Computed values

## S5TeZn6 (100) [C2], 5.8 Å film
HISS results
theoretical VBM–CBM gap: 3.29 eV